the surface reaction cyclo[CCCH₂CHCHCHCHCH](ads) → cyclo[CCCH₂CHCCHCHCH](ads) + H(ads) on Rh(100) was studied in harmonic transition-state theory on r²SCAN+rVV10//rev-vdW-DF2 (remark: the same calculation in rev-vdW-DF2 missed its lab check on barriers), where its log10 k_fwd (s⁻¹) at 200 °C equals 9.0, its log10 k_fwd (s⁻¹) at 300 °C equals 9.7, its log10 k_fwd (s⁻¹) at 400 °C equals 10.2 and its log10 of the backward rate constant in site⁻¹ s⁻¹ at 300 °C and unit coverages equals 8.0.